First-principles data

We ran DFT (r2SCAN) on La6ZnGe2S14 [P3] (remark: signs depend on the cell's orientation) and found that its second harmonic generation (SHG) coefficient d33 is 5.36 pm/V, its second harmonic generation (SHG) coefficient d31 is -4.37 pm/V, its second harmonic generation (SHG) coefficient d22 is 1.48 pm/V and its second harmonic generation (SHG) coefficient d11 is -0.41 pm/V.

We ran DFT (r2SCAN) on ZnCd3Te4 [No. 121] (remark: signs depend on the cell's orientation) and found that its second harmonic generation (SHG) coefficient d14 is -65.0 pm/V.

We ran DFT (r2SCAN) on SnSbBS4 [P21] (remark: signs depend on the cell's orientation) and found that its second harmonic generation (SHG) coefficient d16 is 6.06 pm/V, its second harmonic generation (SHG) coefficient d23 is -1.64 pm/V, its second harmonic generation (SHG) coefficient d22 is 1.57 pm/V and its second harmonic generation (SHG) coefficient d14 is 1.22 pm/V.

We ran DFT (r2SCAN) on ZnAgAsS3 [No. 9] (remark: signs depend on the cell's orientation) and found that its second harmonic generation (SHG) coefficient d33 is -23.0 pm/V, its second harmonic generation (SHG) coefficient d12 is -22.7 pm/V, its second harmonic generation (SHG) coefficient d11 is 18.3 pm/V, its second harmonic generation (SHG) coefficient d31 is 7.98 pm/V, its second harmonic generation (SHG) coefficient d13 is 2.00 pm/V and its second harmonic generation (SHG) coefficient d32 is -0.81 pm/V.

We ran DFT (r2SCAN) on Ca4OCl6 [No. 186] (remark: signs depend on the cell's orientation) and found that its second harmonic generation (SHG) coefficient d31 is 0.15 pm/V and its second harmonic generation (SHG) coefficient d33 is -0.14 pm/V.

When (ClO2)GeF5 [C2221] is calculated with DFT (r2SCAN) (remark: signs depend on the cell's orientation), the second harmonic generation (SHG) coefficient d14 is 3.16 pm/V.

We ran DFT (r2SCAN) on Nd3NaGeS7 [No. 173] (remark: signs depend on the cell's orientation) and found that its second harmonic generation (SHG) coefficient d31 is 3.32 pm/V and its second harmonic generation (SHG) coefficient d33 is -1.22 pm/V.

We ran DFT (r2SCAN) on Cd2ZnS3 [Imm2] (remark: signs depend on the cell's orientation) and found that its second harmonic generation (SHG) coefficient d32 is -14.8 pm/V, its second harmonic generation (SHG) coefficient d31 is 13.0 pm/V and its second harmonic generation (SHG) coefficient d33 is -0.61 pm/V.

We ran DFT (r2SCAN) on SrIn2As2O7 [R32] (remark: signs depend on the cell's orientation) and found that its second harmonic generation (SHG) coefficient d11 is 2.75 pm/V.

We ran DFT (r2SCAN) on Pb4SeBr6 [No. 44] (remark: signs depend on the cell's orientation) and found that its second harmonic generation (SHG) coefficient d31 is 7.83 pm/V, its second harmonic generation (SHG) coefficient d32 is 1.44 pm/V and its second harmonic generation (SHG) coefficient d33 is 1.40 pm/V.

When Mg4SiS6 [No. 9] is calculated with DFT (r2SCAN) (remark: signs depend on the cell's orientation), the second harmonic generation (SHG) coefficient d11 is -1.20 pm/V, the second harmonic generation (SHG) coefficient d33 is 1.16 pm/V, the second harmonic generation (SHG) coefficient d13 is 1.07 pm/V, the second harmonic generation (SHG) coefficient d12 is 0.43 pm/V, the second harmonic generation (SHG) coefficient d32 is -0.35 pm/V and the second harmonic generation (SHG) coefficient d31 is -0.18 pm/V.

We ran DFT (r2SCAN) on Ba2Si5N8 [No. 31] (remark: signs depend on the cell's orientation) and found that its second harmonic generation (SHG) coefficient d31 is -2.39 pm/V, its second harmonic generation (SHG) coefficient d32 is -1.43 pm/V and its second harmonic generation (SHG) coefficient d33 is -0.25 pm/V.